First-principles data

Within HSE06 hybrid DFT, Ga on Hf's site next to Sc on Hf's site in HfZrO4 in Pc (polar orthorhombic phase, Hf and Zr in alternate (001) planes, charge -1, spin 1/2, about C1 symmetry, nucleus: O with 1 Ga at 2.00 Å, 1 Zr at 2.34 Å and 1 Sc at 2.41 Å, with the most spin) (remark: this charge is never the stable one) is found to have a ¹⁷O principal hyperfine coupling constant (smallest in magnitude) of 74.4 MHz, a ¹⁷O principal hyperfine coupling constant (middle by magnitude) of 76.2 MHz, a principal component of A(¹⁷O) with the largest absolute value of -298 MHz and a core correction A_1c to the ¹⁷O Fermi-contact hyperfine coupling of 107 MHz.